{"compound": "Cu3MnO3 (copper manganese oxide)", "space_group": "P42/mnm", "method": "r²SCAN", "largest single-site spin moment (m_max) [Bohr magnetons]": 3.620}